Calculated properties

- TiMoCu (P4/nmm), biaxially strained by +0.75% in the (100) plane: LAK near-Fermi-level density of states (DOS, window half-width ≈ 0.2 eV) 0.471 states/eV per atom
- YMn2O6 (P-31m): BLYP near-Fermi-level density of states (DOS, window half-width ≈ 0.2 eV) 0.551 states/eV per atom, spin polarization ratio near the Fermi energy 100 %, maximum spin magnetic moment on a single atom 2.342 μ_B
- Ca2P (I41/amd): r²SCAN+SOC near-Fermi-level density of states (DOS, window half-width ≈ 0.2 eV) 0.884 states/eV per atom
- ScRuP (P-62m): GGA-PBEsol near-Fermi-level density of states (DOS, window half-width ≈ 0.2 eV) 0.320 states/eV per atom
- CdSnPAs (R3m): GGA-PBEsol near-Fermi-level density of states (DOS, window half-width ≈ 0.2 eV) 0.093 states/eV per atom, GH 21.52 GPa, polycrystalline Young's modulus (Hill) 57.19 GPa, elastic tensor component C11 95.78 GPa, elastic tensor component C12 51.04 GPa, elastic tensor component C13 29.64 GPa
- VNbC2 (I41/amd): BEEF-vdW near-Fermi-level density of states (DOS, window half-width ≈ 0.2 eV) 0.541 states/eV per atom
- Hf2C (P-31m): rVV10 near-Fermi-level density of states (DOS, window half-width ≈ 0.2 eV) 0.867 states/eV per atom
- TiMoCN (R-3m), at the lattice parameters of TiNbCN: AM05 near-Fermi-level density of states (DOS, window half-width ≈ 0.2 eV) 0.556 states/eV per atom